Simulation summary

We ran LDA (VWN) on GeSc$_2$Te$_4$ in R$\bar{3}$m and found that its computed band gap is 0.68 eV. When PbAu$_2$S$_3$ in Cc (-0.5% uniaxial deformation along [010]) is calculated with HSE06@PBE, the computed band gap is 0.87 eV. We ran DFT-PBE on Pt5Pd3Si8 in Pm (at 3 GPa) and found that its computed band gap is 0.00 eV. We ran HSE06@PBE on GeSi2N4 in P21/m (-1% biaxial strain in the (010) plane) and found that its computed band gap is 5.33 eV. When Sn$_2$Ru$_2$Th in I4/mmm (lattice parameters set to ThRu$_2$Ge$_2$ values) is calculated with DFT-PBEsol, the computed band gap is 0.00 eV. We ran DFT-PBEsol on HfZrN2 in Pmmn and found that its computed band gap is 0.00 eV. We ran rev-vdW-DF2 on CuIr in Cmmm and found that its computed band gap is 0.00 eV. When bismuth oxysulfide (Bi$_2$O$_2$S) in I4/mmm is calculated with HSE06@PBE, the computed band gap is 1.54 eV. We ran DFT (LDA) on NbMoS4 in P-6m2 (at 1.5 GPa) and found that its computed band gap is 0.00 eV. We ran hybrid DFT (HSE06) on Ag$_2$WZrS$_4$ in P3m1 (1 GPa) and found that its computed band gap is 0.00 eV. When ordered Mg$_{0.5}$Zn$_{0.5}$O in Pmn2$_1$ (+1% uniaxial deformation along [010]) is calculated with HSE06@PBE, the computed band gap is 3.42 eV. In the lab, Mg0.5Zn0.5O (alloy) shows a band gap of 4.5 eV (film). We ran LDA (VWN) on t-zirconia and found that its computed band gap is 3.94 eV. Measurements on it find a band gap of 5.8 eV (tetragonal). We ran mBJ on HfZrSi2O8 in P2 and found that its computed band gap is 4.88 eV. We ran HSEsol on TiSnBa$_2$O$_6$ in Pmm2 (lattice parameters set to Sr$_2$SnTiO$_6$ values) and found that its computed band gap is 3.77 eV. We ran DFT (LDA) on Zr3TiSe8 in Amm2 and found that its computed band gap is 0.43 eV. We ran DFT (r2SCAN) on Li$_2$AuAsS$_4$ in P$\bar{4}$2m and found that its computed band gap is 0.42 eV. We ran DFT-PBE on Ta$_2$HfSi$_6$ in C222 and found that its computed band gap is 0.00 eV. When InBN$_2$ in Amm2 is calculated with r2SCAN+rVV10, the computed band gap is 0.73 eV. We ran DFT-PBEsol on a sheet of HfMoS4 (+0.75% biaxial strain in its plane) and found that its computed band gap is 0.00 eV. When Al2S3 in P61 (at 2 GPa) is calculated with MS2, the computed band gap is 3.45 eV. As measured, Al2S3 (α, P61) at ambient pressure has a band gap of 4.1 eV (300 K). We ran HSE06@PBE on Y3Au3Sb4 in I-43d (-2.4% biaxial strain in the (001) plane) and found that its computed band gap is 0.87 eV. When NbZrCrN3 in P3m1 is calculated with hybrid DFT (HSE06), the computed band gap is 0.00 eV. We ran DFT (r2SCAN) on ordered Zr$_{0.5}$Ti$_{0.5}$Se$_2$ in P2/c and found that its computed band gap is 0.22 eV. We ran DFT-PBE on IrW$_3$Ti$_4$Si$_8$ in Pm (4 GPa) and found that its computed band gap is 0.00 eV.